AgLi₂Pd(110) slab (space group Fm3̄m, no. 225), 8.4 Å thick film; vdW-DF-cx (remark: doubtful); density of electronic states g(E) within roughly 0.2 eV on either side of the Fermi level: 0.207 states/eV per atom
Cs, (110) film, about 8 Å thick, with Rb for the outermost Cs; PBE+SOC; WF: 0.84 eV
ordered W₀.₇₅Mo₀.₂₅Se₂ (space group Pmm2, no. 25), neutral antisite Mo on the W sublattice (MoW) (site 1 of 3), periodic cell with 24 atoms; PBE+D3(BJ); average nearest-neighbor outward relaxation at the defect site: -0.003 Å; largest displacement magnitude among host-lattice atoms: 0.007 Å
CdInPtZn (space group P4mm, no. 99); DFT (PBEsol); volume per atom: 17.6 Å³ per atom
Hg₂Te₃Zn (space group C2, no. 5); DFT (PBE); volume per atom: 31.4 Å³ per atom
CTa₂, (101̄0) thin film, thickness ≈ 11 Å, Nb substituted for the outermost Ta; rev-vdW-DF2; WF: 3.43 eV
ordered Mg₀.₅Zn₀.₅O (space group P3m1, no. 156), neutral interstitial O (Oᵢ), periodic cell with 36 atoms; DFT (PBEsol); largest displacement magnitude among host-lattice atoms: 0.789 Å
Mn2FeCoPd2Ni10 (space group I4/mmm); PET-OMat-S (machine-learned potential); Hill shear modulus: 84.71 GPa; polycrystalline Young's modulus (Hill): 219.6 GPa; highest Γ-point phonon frequency of the simulation cell: 281.8 1/cm; mixing energy relative to MnFePdNi₅ and MnCoPdNi₅ in the P4/mmm structure: 0.387 meV atom⁻¹
ordered Cd₀.₇₅Hg₀.₂₅S (space group Pm, no. 6); HSE06 hybrid DFT; theoretical band gap: 1.35 eV
TiSiC2 (space group P63mc), Bi substituting for Ti, 25% Bi; r2SCAN0; theoretical widest band gap in the vicinity of the Fermi level: 0.795 eV; theoretical highest occupied to lowest unoccupied eigenvalue gap: 0.000 eV
Al2SeS (space group P63mc), sheet, 3 layers; PBE+D3(BJ); energy of cleavage: 0.28 J m-2
NiCdSb4 (space group P21/c); PET-OMat-S (machine-learned potential); Hill shear modulus: 17.22 GPa; polycrystalline Young's modulus (Hill): 47.41 GPa
L12 MnZn₃(111) slab, 6.6 Å thick film; DFT (PBEsol) (remark: not the ground state); density of electronic states g(E) within roughly 0.2 eV on either side of the Fermi level: 0.570 states/eV per atom; largest on-site spin moment: 3.612 Bohr magnetons
NbS₃SeW (space group C2/m, no. 12), 2D sheet, 2-layer-thick film; rev-vdW-DF2; WF: 6.11 eV
hexagonal B₂Ta; rSCAN; density of electronic states g(E) within roughly 0.2 eV on either side of the Fermi level: 0.312 states/eV per atom; average band velocity magnitude at EF: 9.190 10⁵ m/s
GaS₈V₄(001) slab (space group F4̄3m, no. 216), 4.8 Å thick film; r2SCAN meta-GGA; largest on-site spin moment: 1.292 Bohr magnetons